| Crystal | Space group | System | Functional | Remark | Result |
|---|---|---|---|---|---|
| gas-phase reaction AlClF2 → AlClF + F | - | - | RPBE//PBE0-D3(BJ) | not checked against measurements | molar enthalpy of reaction at 298 K 605.5 kJ mol⁻¹ |
| a-WO3 with 4.1 OH/nm² (W native oxide model) | - | reaction MoOF4 → MoOF3* + F*, simulation cell cross-section 1.46 nm² | ωB97M-V//r2SCAN+rVV10 | r2SCAN+rVV10 missed its lab check on barriers; one patch of a glass that a learned potential made; other bonds change too | Ea from the adsorbed state 0.52 eV; ETS − E(separated reactants) -0.51 eV |
| non-crystalline In–Ga–Zn oxide with [In]:[Ga]:[Zn] = 2:1:1 | - | O atom (bonded to 4 In; 3.63 Å from the defect) at an O vacancy holding one H (charge +1; as H on metal; the missing O was bonded to 1 In and 2 Ga; nearest metals Ga at 1.8 Å, In at 2.0 Å, Ga at 2.7 Å, Zn at 3.2 Å and In at 3.3 Å) | LAK on r2SCAN geometries | such values missed their lab check; a learned potential made the glass | ¹⁷O quadrupole coupling C_Q (eQV_zz/h) -2.37 MHz |
| hydroxylated (101) face of α-cristobalite SiO2 with 4.9 OH nm⁻² present as single silanols | - | band of the bend of OH bonded to Si (mixed with the motion of the slab's own bonds; Si-O stretch of OH bonded to Si; the higher in wavenumber of 2 such; 3 modes per cell) at the reacting site before the step O-H* + HfBr4 → O-HfBr3* + HBr, supercell cross-section 1.6 nm² | DFT (PBEsol) | not checked against measurements; rough, from few k-points | IIR per cell (in-plane, x + y) 220 km/mol |
| reactant-complex minimum on the gas-phase potential energy surface for the oxidative addition IrCl(CO)2 + SiH2Cl2 → IrH(SiHCl2)Cl(CO)2 | - | calculated as a singlet | r2SCAN-D4//ωB97X-D3(BJ) | not checked against measurements | enthalpy minus the summed enthalpies of the isolated reactants, all at 298 K -59.6 kJ mol⁻¹ |
| rutile (titania) | - | substitutional Fe impurity at the Ti site (Fe_Ti), charge +2, spin 2, about Cs symmetry, nucleus: O with 3 Ti at 1.94 to 1.98 Å, 4.14 Å from the atom with the most spin, mean of 2 alike | hybrid DFT (HSE06) | - | PAW-sphere p spin population of the atom 0.015 electrons |
| a-InGaZnO4 (low density, 5.24 g/cc) | - | O atom (bonded to 1 Ga and 2 Zn; 3.85 Å from the defect) at interstitial H (charge -1; as a hydroxyl; nearest metals Zn at 2.4 Å, Zn at 2.4 Å, Ga at 2.6 Å, In at 2.9 Å and In at 3.5 Å) | HSE06 on r2SCAN geometries | such values missed their lab check; a learned potential made the glass; it may ionize in a larger cell; metals trap two of the electrons, and in HSE06 such forms are almost never as stable as charge +1 | ¹⁷O quadrupole coupling C_Q (eQV_zz/h) 5.44 MHz |
| Ta-doped Σ13 (431)[-111] symmetric tilt grain boundary in bcc Mo | - | solute coverage of one atom per 1.01 nm² | DFT (PBEsol) | only its sign in r2SCAN was checked against measurements | change in Griffith work of interfacial separation per solute atom (Rice-Wang, negative if embrittling), solute at the energetically preferred site on either fracture surface 0.23 eV |
| HfIr3B4 | P6_3/m, no. 176 | cell and coordinates from the r²SCAN meta-GGA | r2SCAN + Boltzmann transport with a constant mean free path | not checked against measurements | relative resistivity change in a transverse magnetic field (orbital effect, averaged over three axes, B times mean free path of 100 T nm) 0.74 %; relative resistivity change in a transverse magnetic field (orbital effect, averaged over three axes, B times mean free path of 1000 T nm) 29 %; ordinary (orbital) longitudinal magnetoresistance averaged over three axes at a field–mean-free-path product of 100 T nm 0.44 %; ordinary (orbital) longitudinal magnetoresistance averaged over three axes at a field–mean-free-path product of 1000 T nm 18 % |
| subsurface interstitial S under the Al/Ir-terminated IrAl(110) surface | - | 2.0 S atoms/nm², most stable site 2.15 to 4.3 Å deep | rev-vdW-DF2 | a whole plane shifted sideways, so it may depend on the slab's size | vertical position of S above the clean surface's outermost atoms -2.59 angstrom; r(S–nearest Al) 2.15 angstrom; r(S–nearest Ir) 2.19 angstrom; net Bader charge of S -1.05 e |
| rutile SnO2 | P42/mnm | N on O's site next to Zn on Sn's site, charge +3 | DFT (r2SCAN) | such values missed their lab check | initial-state O 1s BE shift vs. pristine bulk (one atom at 3.4 Å from the defect center, lower-valued of 2 distinct environments there) 1.17 eV; initial-state ΔEB(O 1s) w.r.t. perfect crystal (one atom at r = 3.4 Å from defect center, higher-valued of 2 site types at this r) 1.25 eV; O 1s initial-state CLS (binding-energy scale, perfect-crystal reference) of one atom at a distance of 3.5 Å from the defect centre 1.00 eV; O 1s initial-state CLS (binding-energy scale, perfect-crystal reference) of one atom at a distance of 3.7 Å from the defect centre 1.26 eV; initial-state contribution to the O 1s XPS binding-energy shift from the pristine crystal, averaged over 2 atoms 4.3 Å from the defect centre 1.13 eV; O 1s initial-state CLS (binding-energy scale, perfect-crystal reference) of one atom at a distance of 4.6 Å from the defect centre 1.27 eV |
| gas-phase reaction Al(CH3CH(CH3)O)(CH3)2 + Si(OH)3(Si(OH)3) → Al(Si(OH)3)(CH3)2 + Si(OH)3(OCH(CH3)2) | - | second reactant: a molecular model of an oxygen vacancy, which is an Si-Si bond; surface modeled: silica | PW6B95-D3(BJ)//ωB97X-D3(BJ) | not checked against measurements; another of the model's groups binds in the highest saddle, which may lie too low | relative enthalpy ΔH of the singlet TS in step 2 of 2 at 298 K (separated reactants as zero) -38.0 kJ mol⁻¹ |
| 0°-aligned heterobilayer with a MoS2 bottom layer, a WS2 top layer and the stacking sequence AbA BcB | - | site letters run upward, cations lowercase and anions uppercase, layers constrained to equal in-plane lattice constants | HSE06-D3(BJ) on r2SCAN+rVV10 geometries | not checked against measurements | electrostatic potential difference (vacuum above minus vacuum below) -24.8 mV |
| reaction acac* → CH3CCHC(CH3)O* + O* on Al-terminated θ-CuAl2(001) | - | acac: acetylacetonate | RPBE//rev-vdW-DF2 | not checked against measurements; the surface itself rearranges | reaction energy for separately adsorbed reactants and products -1.32 eV |
| non-crystalline In–Ga–Zn oxide with [In]:[Ga]:[Zn] = 2:1:2 | - | O atom (bonded to 1 Ga and 3 Zn; 2.84 Å from the defect) at an O vacancy (charge +2; the missing O was bonded to 2 In and 1 Zn; nearest metals In at 2.3 Å, In at 2.4 Å, Zn at 2.8 Å, In at 2.8 Å and In at 3.1 Å) | HSE06 on r2SCAN geometries | such values missed their lab check; a learned potential made the glass | ¹⁷O quadrupole coupling C_Q (eQV_zz/h) -2.92 MHz |
| In–O bond rupture by aqueous HF attack on indium silicate modeled as the [In(OH)3–OSi(OH)3]⁻ cluster | - | 3 additional explicit waters, etchant concentration 1 mol/L, via initial coordination of the entering group to the metal | ωB97M-V/C-PCM//B3LYP-D4 | this method missed its lab check; includes the metal's uptake of water; the metal may hold too few waters; forms with a further bridge, which can be much lower, were left out | ΔGPC relative to isolated reactants (T = 25 °C) -17.7 kJ mol⁻¹ |
| NiCl2(10-14) with one added NiCl2 unit | - | reaction Ni* + pyridine(g) → Ni(py)* (py = pyridine) at the added Ni atom (originally bonded to 4 Cl), 1.44 nm² cell | ωB97M-V//r2SCAN+rVV10 | not checked against measurements | ligand-uptake reaction energy -2.09 eV |
| bare NiSi(010), in the setting Pnma, whose b is the shortest axis | - | surface Ni atom (bonded to 4 Si, and to Ga of the adsorbate; 0.1 Å above the adsorbate-free surface's top heavy atom) beside reacted GaEt3 (split into C2H5Ga (on Ni) and 2 × C2H5 (on Si)), coverage 0.89 per nm² | r2SCAN on r2SCAN+rVV10 geometries | the thin slab distorts; the surface is metastable, as it has a lower form; other products may be lower | net Bader charge of the nickel atom in the ground state -0.60 e; q_Bader(Ni) with the core hole (hole charge included) -0.21 e |
| TiN (100), bare | - | (benzene)(1,3-cyclohexadiene)ruthenium adsorbed on a full inhibitor layer of acetic acid (bound by AcOH → C2H3O2* + ½ H2; 5.6 per nm²), supercell area 1.78 nm², p_gas = 10 Pa | transition-state theory on rev-vdW-DF2//r2SCAN+rVV10 | not checked against measurements; with estimated vibrations | log10 of the equilibrium fractional coverage by the intact molecule at 250 °C, ignoring reactions -10.6 |
| monoclinic hafnium dioxide | P2_1/c, no. 14 | substitutional Ti impurity at the Hf site (Ti_Hf), overall spin moment 1 μB when the defect charge is +1, 0 μB when it is 0 | DD-r2SCAN | the host itself traps this carrier about as well | (1+/0) charge transition level above the VBM 0.81 eV; (1+/0) charge transition level below the CBM 5.77 eV |
| the reaction Hf(NH2)Cl3* → Hf(NH2)Cl2* + Cl* on Hf/N-terminated HfN(100) | - | - | rev-vdW-DF2 | - | TS Hf···Cl distance (bond cleavage) 3.65 angstrom; absolute value of the transition-state imaginary frequency, frozen slab 91 cm⁻¹; Q_ads^TS (Bader, net) -1.09 e; zero-point energy correction to the forward activation energy -0.03 eV |
| monoclinic (P21/c) ZrO2 with Ba on 3.12% of the cation sites and compensating vacancies on 1.56% of the O sites | - | clamped to the polar phase's (111) plane at +3% biaxial strain, in its own lowest orientation, one quasi-random Zr31BaO63 cell | r2SCAN+rVV10 | - | effective number of nearest neighbors of Ba 6.2; average bond length of Ba 2.587 angstrom; effective number of nearest neighbors of Zr 6.6; average bond length of Zr 2.142 angstrom; effective number of nearest neighbors of O 3.3; average bond length of O 2.142 angstrom |
| non-crystalline In–Ga–Zn oxide with [In]:[Ga]:[Zn] = 2:2:1 | - | Ga atom (bonded to 5 O; to 4 O without the defect; 2.66 Å from the defect) at interstitial H (charge -1; as a hydroxyl; nearest metals Zn at 2.3 Å, Zn at 2.4 Å, Ga at 2.7 Å, Zn at 2.7 Å and Ga at 2.7 Å) | DFT (r2SCAN) | not checked against measurements; a learned potential made the glass; the structure isn't a minimum in HSE06; metals trap two of the electrons, and in HSE06 such forms are almost never as stable as charge +1; without the cell's charged background, about 0.2 eV higher per unit of positive charge; with the core hole its sign may differ | initial-state ΔBE(Ga 1s) vs. the Ga mean in the defect-free film -0.21 eV; Ga 1s binding energy shift without final-state effects, relative to the same atom in the absence of the defect -0.29 eV |
| CdI2-type hafnium disulphide | - | interstitial C atom (C_i), each chemical potential set to the energy per atom of the pure element | hybrid DFT (HSE06) | a lower state may be missing; not checked against measurements | formation energy with the Fermi level at midgap 4.20 eV; most stable charge state with the Fermi level at midgap 0.00 e; energy of formation for net charge +4 with the electron chemical potential at the VBM 1.85 eV; energy of formation for net charge +3 with the electron chemical potential at the VBM 2.28 eV; energy of formation for net charge 0 with the electron chemical potential at the VBM 4.20 eV; energy of formation for net charge -1 with the electron chemical potential at the VBM 5.13 eV |
| SiH4 adsorbed on hydroxylated monoclinic ZrO2(-111) with 4.5 × 10¹⁴ bridging OH per cm² | - | molecular adsorption, coverage 0.75 nm⁻² | r2SCAN+rVV10 | not checked against measurements; a bond of the surface opens | binding energy to the surface (negative if bound) -0.84 eV |
| zinc-blende SiGe | F-43m | Re on Si's site, an ordered alloy, charge -1, atom: Ge with 1 Re at 2.40 Å and 3 Si at 2.41 Å, 2.4 Å from the defect | HSE06 ΔSCF on r2SCAN geometries | such values missed their lab check; one k-point can split like atoms by about 0.3 eV | Ge 2p core-level shift (CLS) referenced to the ideal bulk crystal -0.82 eV |
| the reaction TiCpCl3* + H* → TiCpCl2* + HCl* on Si-terminated C49-TiSi2(021) (axes a < c < b) | - | - | r2SCAN+rVV10//rev-vdW-DF2 | the same calculation in rev-vdW-DF2 missed its lab check; only an estimate, as no saddle converged | Ea relative to separately adsorbed reactants 1.29 eV |
| gas-phase reaction Ir(EtCp)(chd) → Ir(CH3)(chd) + cyclo[C(CH2)CHCHCHCH] | - | chd: 1,3-cyclohexadiene | r2SCAN-D4//PBE0-D3(BJ) | the same calculation in ωB97M-V missed its lab check on main-group barriers; the saddle lies below the separated products | transition-state enthalpy relative to reactants at 298 K, one step 298.3 kJ mol⁻¹ |
| clean InN(0001) surface with indium adatoms in a (2×2) arrangement | - | reaction SiH4(g) → SiH3* + H* (dissociative adsorption; SiH3 goes to the In adatom and H to the In rest atom) at an adatom and the nearest rest atom (bare In and bare In), periodic surface cell, 1.30 nm² | transition-state theory on HSE06-D3(BJ)//r2SCAN+rVV10 | r2SCAN+rVV10 missed its lab check on barriers; other bonds change too | log₁₀ of the rate of crossing the barrier from the gas, per free site, in s⁻¹, at p = 1 Torr and T = 550 °C 4.8; log₁₀ of the rate of crossing the barrier from the gas, per free site, in s⁻¹, at p = 1 Torr and T = 700 °C 4.5; common logarithm of the rate constant in s⁻¹ for the adsorbed reactant to cross the barrier at 400 °C 10.3; common logarithm of the rate constant in s⁻¹ for the adsorbed reactant to cross the barrier at 550 °C 10.4; common logarithm of the rate constant in s⁻¹ for the adsorbed reactant to cross the barrier at 700 °C 10.4 |
| HfCo2Si2 | I4/mmm, no. 139 | - | r2SCAN + spin-orbit coupling | not checked against measurements | ballistic conductance per unit area across the (001) plane 0.740 ×10¹⁵ S/m²; ballistic conductance per unit area across the (100) plane 0.492 ×10¹⁵ S/m²; ballistic conductance per unit area across the (110) plane 0.472 ×10¹⁵ S/m²; ballistic conductance per unit area across the (101) plane 0.527 ×10¹⁵ S/m²; ballistic conductance per unit area across the (111) plane 0.500 ×10¹⁵ S/m²; direction-averaged specific Sharvin conductance 0.580 ×10¹⁵ S/m² |
| wurtzite GaN co-doped with Ca (8.33% of cation sites) and Zr (8.33% of cation sites) | - | (0001) film, in-plane biaxial strain -2%, a single quasi-random Ga40Ca4Zr4N48 configuration | r2SCAN+rVV10 | - | effective number of nearest neighbors of N 3.8; average bond length of N 1.953 angstrom |
| subsurface interstitial H under the Ru/Si-terminated CsCl-type RuSi(110) surface | - | H in its lowest-energy position at depths up to 2.15 Å, 1.4 atoms nm⁻² | BEEF-vdW on rescaled rev-vdW-DF2 geometries | the same calculation in rev-vdW-DF2 missed its lab check on pure metals | absorption energy per H atom with respect to H2 gas (negative when exothermic) 1.10 eV; energy with respect to surface-adsorbed H 1.15 eV |